{"compound": "AgYSe2", "space_group": "P3m1", "system": "on the lattice of AgBiSe2", "method": "HSE06@PBE", "calculated E_gap [eV]": 1.96}
{"compound": "YSc₂InN₄", "space_group": "I4/mmm, #139", "method": "PBEsol", "calculated E_gap [eV]": 0.60}
{"compound": "TiNbGe₂", "space_group": "Cmmm, #65", "system": "under 10 GPa pressure", "method": "r2SCAN", "calculated E_gap [eV]": 0.00}
{"compound": "Ba₄Hf₂ZrTiO₁₂", "space_group": "I4mm, #107", "system": "-1% uniaxial deformation along [100]", "method": "PBE", "calculated E_gap [eV]": 2.65}